RPBE//r2SCAN+rVV10 gives the reaction CF3C2H4SH → C3H4F3S* + H* (by S-H scission) on clean Cu(111) (0.88 nm² cell) (remark: r2SCAN+rVV10 missed its lab check on barriers) an activation barrier relative to the adsorbed state of 0.55 eV and a transition-state energy relative to the separated reactants of 0.75 eV.
ωB97M-V//ωB97X-D3(BJ) predicts that gaseous RhF6 (name: rhodium hexafluoride) has a Rh 4d character of the excess-electron orbital in the relaxed anion of 52 %, a F 2p character of the excess-electron orbital in the relaxed anion of 46 % and a root-mean-square (RMS) radius of the orbital occupied by the extra electron in the geometry-optimized anion of 1.4 angstrom.
DFT (LDA) predicts that wurtzite-type Al0.67Sc0.33N with yttrium substituted on 16.7% of the cation sites ((0001) film at 0% biaxial strain, one quasi-random Al24Sc16Y8N48 cell) (remark: the same calculation in r2SCAN+rVV10 missed its lab check) has an ion-clamped dielectric constant perpendicular to c of 5.91 and an εzz^∞ (z ∥ c) of 6.17.
rev-vdW-DF2 predicts that the CH(ads) layer on TiSi2(131) (C54 phase, Si/Ti-term., a < b < c) (1.11 nm² cell) (remark: the surface itself rearranges) has a Φ(θ = 10.9 nm⁻²) of 3.83 eV and a mean net charge per adsorbate from Bader analysis, coverage 10.9 per nm² of -1.77 e.
DFT (r2SCAN) gives cubic In2O3 (space group Ia-3) in which F replaces 2.08% of the O atoms (9.5×10²⁰ cm⁻³) (periodic array of neutral dopants, at the undoped r2SCAN lattice) (remark: the same calculation in HSE06 missed its lab check) a relative SOC correction to m_opt for the undoped host with rigid bands at the same electron concentration n of 0.0 %.
hybrid DFT (HSE06) predicts that titanium at the silicon position in β-Si3N4 (neutral) (remark: its small supercell probably lowers the symmetry) has a Ti self-force constant along the softest principal axis of 28.0 eV/Å², an on-site force constant of Ti along the intermediate principal axis of 32.9 eV/Å² and an on-site force constant of Ti along the stiffest direction of 39.4 eV/Å².
PBE0-D3(BJ)//ωB97X-D3(BJ) gives the gas-phase dissociation PH2(vinyl) → PH2 + C2H3 (remark: not checked against measurements) a dissociation energy at 0 K of 3.36 eV.
ωB97M-V//ωB97X-D3(BJ) gives the gas-phase dissociative ionization e⁻ + Ir(C5Me5)(CO)2 → Ir(C5Me5)(CO)⁺ + CO + 2 e⁻ (remark: not checked against measurements) a 0 K thermochemical limit for the reaction of 8.88 eV.
PBE0-D3(BJ) gives gaseous GeH3Et a central-atom-to-ligand Ge-H distance of 1.532 angstrom, a central-atom-to-ligand Ge-C distance of 1.953 angstrom, an IAO partial charge of the central Ge atom of 0.49 e and a Bader charge of the central Ge atom of 1.41 e.
optB88-vdW//r2SCAN+rVV10 predicts that the reaction HfCl4 → HfCl2* + Cl* + Cl* (in which further bonds part too) on bare Ta(110) (1.23 nm² cell) (remark: not checked against measurements; other bonds change too) has a ΔE_rxn (separated reactants → adsorbed products, surface annealed) of -2.93 eV.
r2SCAN-D4//ωB97X-D3(BJ) predicts that electron-impact ion-pair formation from gas-phase SiHCl2Br giving SiHCl2⁺ and Br⁻ (remark: not checked against measurements) has a 0 K thermochemical limit for the reaction of 8.49 eV.
DFT (LDA) predicts that wurtzite GaN with Ca on 8.33% of the cation sites and Ti on 8.33% of the cation sites ((0001) film at +2% biaxial strain, one quasi-random Ga40Ca4Ti4N48 cell, single domain) (remark: not checked against measurements) has a stiffness matrix element C11 of 281 GPa, a stiffness matrix element C12 of 114 GPa, a stiffness matrix element C13 of 102 GPa, a stiffness matrix element C33 of 274 GPa and a stiffness matrix element C44 of 84 GPa.
HSE06 on r2SCAN geometries predicts that SnO2 (space group P42/mnm) with 3.12% of the Sn atoms replaced by Sb (8.6×10²⁰ cm⁻³) (periodic array of neutral dopants, at the undoped r2SCAN lattice, no spin-orbit coupling) (remark: this method missed its lab check) has a rigid-band blue shift of the absorption edge of the undoped host at the same electron density of 1.295 eV, an optical effective mass m*_opt from rigidly filling the undoped host's conduction band with as many electrons of 0.361 m0 and a rigid-band unscreened plasma energy of the pristine host at equal electron density of 1.81 eV.
hybrid DFT (HSE06) predicts that an oxygen divacancy in beta-Ga2O3 (on the O site with 3 Ga neighbours at a mean 1.87 Å and the O site with 3 Ga neighbours at a mean 1.87 Å, net spin 1 μB at charge +1 and 0 μB at charge 0, in a metastable form at charge +1) (remark: one charge is never the lowest (negative U); such values missed their lab check) has a ΔE_rel at q = +1, initial geometry q = 0 of 1.16 eV, a Huang–Rhys factor in charge state +1, starting from the geometry of charge state 0 of 38, an effective mode energy in charge state +1, one-dimensional +1/0 configuration coordinate of 25 meV, a ΔE_rel at q = 0, initial geometry q = +1 of 1.40 eV, a Huang–Rhys factor in charge state 0, starting from the geometry of charge state +1 of 39 and an effective mode energy in charge state 0, one-dimensional +1/0 configuration coordinate of 32 meV.
scalar-relativistic CCSD(T) predicts that the O–Ca pair (neutral atoms, isolated) (lowest electronic state found, relative to the separate atoms) (remark: not checked against measurements; less sure, as one determinant describes the pair poorly) has a pair potential V(r) at r = 0.8 Å of 73.55 eV.
r2SCAN on r2SCAN+rVV10 geometries gives a Ta atom (in C8H24N4Ta; bonded to 4 N, and to O of the surface) of the adsorbed product of the step Ta(NMe2)5 → Ta(NMe2)4* + NMe2* on clean amorphous InGaZnO4 (coverage 0.86 per nm²) (remark: one small patch, and a learned potential made the glass; the product may have lower forms) a ground-state partial charge on Ta from Bader analysis of 2.61 e, a Bader atomic charge q(Ta) in the core-hole final state, hole charge counted of 2.35 e and a Bader electrons gained by the adsorbate upon core-hole creation (overestimates the charge transfer) of 0.33.
ωB97M-V/SMD//B3LYP-D4 with 12 explicit outer waters gives [Sb(C2H4NO2)(OH)3]- (solvent: water) (seesaw, singlet, ligand bound by 1 amine N; ligand, in any protonation state: glycinate) a total IAO charge of the explicit outer hydration shell of -0.46 e.
ωB97M-V//ωB97X-D3(BJ) gives gaseous MoCpH(CO) (name: carbonyl(cyclopentadienyl)hydridomolybdenum) a weight of Mo-centered 4d orbitals in the vertical-ionization hole orbital of 75 %, a weight of C-centered 2p orbitals in the vertical-ionization hole orbital of 12 %, a weight of O-centered 2p orbitals in the vertical-ionization hole orbital of 10 % and a root-mean-square radius of the orbital emptied on vertical ionisation of 1.6 angstrom.
RPBE//rev-vdW-DF2 predicts that the reaction Al(CH3CH(CH2)CH3)2(dmap)* → Al(CH3CH(CH2)CH3)2* + dmap* on Al/Ni-terminated NiAl(110) (dmap: 1-dimethylamino-2-propoxide) (remark: only an estimate, as no saddle converged) has an Ea,app (from the gas-phase reactant) of 1.12 eV.
HSE06 ΔSCF on r2SCAN geometries predicts that a complex of yttrium at the hafnium position and an oxygen vacancy in HfZrO4 (#7) (polar orthorhombic phase, Hf and Zr in alternate (001) planes, charge +1, on the O site with 2 Hf at 2.04 to 2.13 Å and 1 Zr at 2.17 Å, atom: Zr with 6 O at 2.01 to 2.18 Å, 2.4 Å from the defect) (remark: such values missed their lab check, which had only other elements) has a Zr 3d core-electron binding energy shift (ΔCEBE) relative to the pristine lattice of 0.19 eV.
scalar-relativistic PBE0 gives the B–Sc pair (neutral atoms, isolated) (lowest electronic state found, relative to the separate atoms) (remark: not checked against measurements) a pair potential V(r) at r = 0.35 Å of 714.0 eV, a pair potential V(r) at r = 0.4 Å of 512.3 eV, a pair potential V(r) at r = 0.45 Å of 380.6 eV, a pair potential V(r) at r = 0.5 Å of 290.4 eV, a pair potential V(r) at r = 0.6 Å of 174.9 eV and a pair potential V(r) at r = 0.7 Å of 103.5 eV.
DFT (r2SCAN) gives gold diffusing by the vacancy mechanism in WSi2 (#139) (on W's site, paired with a vacancy of W) (remark: not checked against measurements; may not be converged with the cell's size) a solute–vacancy binding energy (positive = attractive) of 0.45 eV.
r2SCAN+rVV10 gives FE BaTiO3 (tetragonal, P4mm, (001) orientation) between the O-terminated (110) faces of two RuO2 electrodes shorted together (11 cation planes thick, ending in TiO2, rutile RuO2 strained to fit the film, abrupt single-domain model, planes counted from the interface that the polarization points away from) (remark: not checked against measurements) an out-of-plane polar shift between the cation and anion sublattices at cation layer 1 of 0.22 angstrom, an out-of-plane polar shift between the cation and anion sublattices at cation layer 2 of 0.20 angstrom, an out-of-plane polar shift between the cation and anion sublattices at cation layer 3 of 0.08 angstrom, an out-of-plane polar shift between the cation and anion sublattices at cation layer 4 of 0.07 angstrom, an out-of-plane polar shift between the cation and anion sublattices at cation layer 5 of 0.08 angstrom and an out-of-plane polar shift between the cation and anion sublattices at cation layer 6 of 0.07 angstrom.
a collision-limit estimate on r2SCAN-D4//PBE0-D3(BJ) with Lindemann falloff gives the gas-phase reaction Mo(PhMe)2 → Mo(PhMe) + PhMe (remark: not checked against measurements) an upper-limit log10 k (k in s⁻¹) at 300 °C with 100 Pa of N2 as bath gas of -11.5.
scalar-relativistic r2SCAN gives an isolated pair of neutral Zn and Pt atoms (lowest electronic state found) an energy spacing of the two most stable electronic configurations identified at an interatomic distance of 0.35 Å of 0.16 eV, an energy spacing of the two most stable electronic configurations identified at an interatomic distance of 0.4 Å of 0.03 eV, an energy spacing of the two most stable electronic configurations identified at an interatomic distance of 0.45 Å of 0.37 eV, an energy spacing of the two most stable electronic configurations identified at an interatomic distance of 1.3 Å of 0.85 eV, an energy spacing of the two most stable electronic configurations identified at an interatomic distance of 1.4 Å of 0.95 eV and an energy spacing of the two most stable electronic configurations identified at an interatomic distance of 2 Å of 0.64 eV.
HSE06 on r2SCAN geometries gives an O atom (bonded to 2 In and 1 Ga; 3.05 Å from the defect) at interstitial H (charge -1; as a hydroxyl; nearest metals Ga at 2.4 Å, In at 2.6 Å, In at 2.7 Å, Zn at 3.3 Å and In at 3.6 Å) in amorphous indium gallium zinc oxide with an atomic ratio of In:Ga:Zn = 3:1:2 (remark: such values missed their lab check; a learned potential made the glass; it may ionize in a larger cell; metals trap two of the electrons, and in HSE06 such forms are almost never as stable as charge +1) a C_Q(¹⁷O) of 4.71 MHz.
PBEsol on HSE06 geometries predicts that magnesium at the tin position in rutile SnO2 (#136) (charge -1, spin 1/2, about Cs symmetry, nucleus: Sn with 6 O at 1.99 to 2.17 Å, 2.17 Å from the atom with the most spin) has a N↑ − N↓ in the atom's Voronoi cell of -0.006 electrons.
HSE06+D3(BJ)//r2SCAN+rVV10 predicts that a 6-atom cobalt nucleus on the clean MgO(100) surface (unreacted with the surface) (remark: the same calculation in r2SCAN+rVV10 missed its lab check; the flat form isn't level) has an energy of the heaped or upright form less the flat-lying form of -1.04 eV.
harmonic transition-state theory on r2SCAN+rVV10//rev-vdW-DF2 gives the reaction CH3O* → HCHO* + H* on Al/Co-terminated CoAl(110) (remark: the same calculation in rev-vdW-DF2 missed its lab check on barriers; the slab's lower magnetic state isn't used) a log10 of the forward rate coefficient in s⁻¹ at 200 °C of 5.3, a log10 of the forward rate coefficient in s⁻¹ at 300 °C of 6.7, a log10 of the forward rate coefficient in s⁻¹ at 400 °C of 7.6 and a log10 of the reverse rate coefficient in s⁻¹ per surface site at 300 °C, for unit coverages of the reacting species of 3.1.
r2SCAN-D4//ωB97X-D3(BJ) predicts that gaseous GeF2I2 (name: difluorodiiodogermane) (remark: not checked against measurements) has an adiabatic ionization energy of 9.87 eV and an EA_ad of 2.53 eV.
HSE06 on r2SCAN geometries gives an O atom (neighbours Ga at 1.87 Å (which has 5 O), In at 2.09 Å (6 O), In at 2.19 Å (4 O), In at 2.40 Å (6 O); 3.58 Å from the defect) at an O vacancy (charge +1; the missing O was bonded to 2 In and 1 Ga; nearest metals In at 2.0 Å, Ga at 3.1 Å, In at 3.1 Å, Ga at 3.2 Å and Ga at 3.2 Å) in amorphous In-Ga oxide (In:Ga = 1:1) (remark: not checked against measurements; a learned potential made the glass; this form is never the stable one in HSE06) a ¹⁷O a_iso of -70.2 MHz, a ¹⁷O hyperfine principal value (smallest in magnitude) of -58.2 MHz, a ¹⁷O HFC tensor principal value of intermediate magnitude of -58.4 MHz and a largest-magnitude principal component of the oxygen-17 hyperfine interaction of -94.1 MHz.
RPBE//rev-vdW-DF2 predicts that the reaction P2* → 2 P* on Mo(321) (remark: no saddle, as the path falls straight to the products) has an E_max(proposed path) − E(adsorbed reactant) of 0.14 eV.